| Crystal | Space group | System | Functional | Remark | Result |
|---|---|---|---|---|---|
| orthorhombic Co3 Ti3 V2 | No. 71 | - | r2SCAN meta-GGA | - | net moment 0.31 μB/atom |
| tetragonal Cd1 Fe6 Ga1 | No. 123 | lattice fixed to that of Fe6GaIn | WC | - | net moment 1.85 μB/atom |
| monoclinic Be1 Cd2 S1 Se2 | No. 8 | - | DFT (PBEsol) | doubtful | static permittivity 10.2 |
| triclinic C4H5N3O2 | No. 1 | - | r²SCAN+rVV10 | - | computed band gap 2.34 eV |
| Ta2Sn2S7Se | P3m1 | - | rVV10 | - | energy of formation -0.73 eV/atom |
| tetragonal titanium nitride | No. 139 | - | PBEsol+DMFT | - | largest lasting moment of a d shell in the paramagnet 0.076 μB; largest instantaneous moment of a d shell 1.427 μB; mass enhancement of the quasiparticles 1.186 |
| HfTa3V4 | Cmmm | - | DFT (PBEsol) | - | volume 15.8 Å³/atom |
| MnCo3Al2 | P-3m1 | +3% uniaxial strain along [0001], other dimensions held | r2SCAN meta-GGA | - | computed band gap 0.00 eV |
| monoclinic Ir1 P1 Sb1 | No. 14 | (001)-plane biaxial strain: +1.6%, cell clamped out of plane | r2SCAN meta-GGA | - | energy relative to the unstrained cell 12.11 meV/atom; mean in-plane stress, positive in tension 6.260 GPa |
| rhombohedral Cd1 Pb3 Se2 Te2 | No. 166 | - | DFT-LDA | - | computed band gap 0.58 eV |
| C7H7NO2S4 | P21/c | - | PBEsol+D3(BJ) | doubtful | hole mass (harmonic mean over directions) 4.622 m_e |
| orthorhombic Co1 Pd5 | No. 65 | - | BLYP | - | density of states within about 0.2 eV of the Fermi level 1.462 states/eV per atom; spin polarisation near the Fermi level -58.43 %; largest spin moment on one atom 2.139 μB |